Q: What does PET-MAD-S 1.6 (machine-learned potential) give for ordered Na0.5Li1.5SrS2 (space group Cm)?
A: The lowest optical phonon at the zone centre (negative if imaginary) is 95.68 cm⁻¹.

Task: estimate the DFT (PBEsol) result for PbSn2S2Se (space group Cmc2_1).
Answer: lowest optical phonon at the zone centre (negative if imaginary) 37.04 cm⁻¹

Task: estimate the r2SCAN meta-GGA result for Pd4Se (space group P-42_1c) (-2% biaxial strain in the (001) plane).
Answer: lowest optical phonon at the zone centre (negative if imaginary) 67.52 cm⁻¹

Q: What does r2SCAN meta-GGA give for CdZn2S2Se (space group C222) (+1.5% biaxial strain in the (001) plane)?
A: The lowest optical phonon at the zone centre (negative if imaginary) is 31.18 cm⁻¹.

Q: What does DFT (PBEsol) give for Cd2Sc3InO8 (space group R-3m) (-3.6% biaxial strain in the (0001) plane)?
A: The lowest optical phonon at the zone centre (negative if imaginary) is 78.81 cm⁻¹, the mean electronic relative permittivity is 4.668, the long-wavelength refractive index (mean over directions) is 2.160 and the birefringence (extraordinary less ordinary index) is 0.086.

Task: estimate the DFT (PBEsol) result for CdZn5S4Se2 (space group P3m1) (on the lattice of MgZn5S4Se2).
Answer: lowest optical phonon at the zone centre (negative if imaginary) 27.95 cm⁻¹

Q: What does r2SCAN meta-GGA give for ordered MgAl0.5In1.5O4 (space group R-3m) (on the lattice of Mg2AlGa3O8)?
A: The lowest optical phonon at the zone centre (negative if imaginary) is 68.88 cm⁻¹, the mean electronic relative permittivity is 3.374, the long-wavelength refractive index (mean over directions) is 1.837 and the birefringence (extraordinary less ordinary index) is 0.001.

Q: What does DFT (PBEsol) give for Ba2LaRuO6 (space group P-1) (remark: not the ground state)?
A: The lowest optical phonon at the zone centre (negative if imaginary) is 52.93 cm⁻¹.

Q: What does BEEF-vdW give for AgCuGa2Te3S (space group Cm)?
A: The lowest optical phonon at the zone centre (negative if imaginary) is 37.91 cm⁻¹.

Q: What does r2SCAN meta-GGA give for ordered RbBr0.2I0.8 (space group I4/mmm)?
A: The lowest optical phonon at the zone centre (negative if imaginary) is 15.86 cm⁻¹, the mean electronic relative permittivity is 2.595, the long-wavelength refractive index (mean over directions) is 1.611 and the birefringence (extraordinary less ordinary index) is -0.002.

Task: estimate the PBEsol+SOC result for titanium orthosilicate (space group I4_1/a).
Answer: lowest optical phonon at the zone centre (negative if imaginary) 223.0 cm⁻¹

Q: What does r2SCAN meta-GGA give for YWO4 (space group Cmmm)?
A: The lowest optical phonon at the zone centre (negative if imaginary) is 19.58 cm⁻¹.

Task: estimate the DFT (PBEsol) result for SnGe7C2 (space group I-4m2) (-1% biaxial strain in the (100) plane).
Answer: lowest optical phonon at the zone centre (negative if imaginary) 29.05 cm⁻¹

Q: What does DFT (PBEsol) give for FeGe2 (space group I4/mcm) (+1.6% biaxial strain in the (110) plane)?
A: The lowest optical phonon at the zone centre (negative if imaginary) is 131.7 cm⁻¹.

Task: estimate the SevenNet-0 (machine-learned potential) result for Pt2Co5NiGe4 (space group Fmm2).
Answer: lowest optical phonon at the zone centre (negative if imaginary) 38.22 cm⁻¹

Task: estimate the r2SCAN meta-GGA result for BaMoBiO6 (space group P312).
Answer: lowest optical phonon at the zone centre (negative if imaginary) 44.30 cm⁻¹

Task: estimate the DFT-LDA result for RbO3 (space group P21).
Answer: lowest optical phonon at the zone centre (negative if imaginary) -38.83 cm⁻¹

Task: estimate the r2SCAN meta-GGA result for V3Mo5 (space group P4/mmm) (-1.5% biaxial strain in the (001) plane).
Answer: lowest optical phonon at the zone centre (negative if imaginary) 71.95 cm⁻¹

Q: What does SevenNet-0+D3(BJ) (machine-learned potential) give for monoclinic yttrium(III) oxide (space group C2/m) (+0.75% uniaxial strain along [100])?
A: The lowest optical phonon at the zone centre (negative if imaginary) is 87.54 cm⁻¹.

Q: What does r2SCAN meta-GGA give for Si5C3Ge2 (space group I-4m2) (+1.6% biaxial strain in the (001) plane, other dimensions held)?
A: The lowest optical phonon at the zone centre (negative if imaginary) is 91.49 cm⁻¹.

Q: What does r2SCAN meta-GGA give for Sn3SSe2 (space group C2/c) (on the lattice of Pb3SSe2)?
A: The lowest optical phonon at the zone centre (negative if imaginary) is -96.48 cm⁻¹.

Task: estimate the MACE-MPA-0 (machine-learned potential) result for Ta2VCo2Ru (space group C2/m).
Answer: lowest optical phonon at the zone centre (negative if imaginary) 79.77 cm⁻¹

Q: What does HSE06 hybrid DFT give for ZrIr2Zn (space group P4/mmm) (+0.75% biaxial strain in the (110) plane)?
A: The lowest optical phonon at the zone centre (negative if imaginary) is 131.6 cm⁻¹.

Q: What does PET-MAD-S 1.6 (machine-learned potential) give for ordered Ba0.5Sr0.5CuSF (space group P4mm)?
A: The lowest optical phonon at the zone centre (negative if imaginary) is 55.25 cm⁻¹.